Computed values

When CsGeIBr2 [Cmcm, No. 63] is calculated with r²SCAN+rVV10, the total magnetic moment per atom is 0.0 μ_B/atom.
We ran a switching path (energies and Berry phases in r²SCAN) on Ba2Nb2O7 [Cmc2_1, No. 36] and found that its theoretical polarization switching field is 1.5 MV/cm.
We ran r²SCAN+rVV10 on Li2Si4O9 [P4_2, No. 77] and found that its total magnetic moment per atom is 0.0 μ_B/atom.
When skutterudite CoP3 is calculated with r2SCAN, the mean linear thermal expansion coefficient at 300 K within the full quasi-harmonic approximation (r2SCAN) is 6.0 ppm/°C and the percentage of the positive CTE contribution offset by negative-Grüneisen modes at 300 K (r2SCAN) is 0.0 %.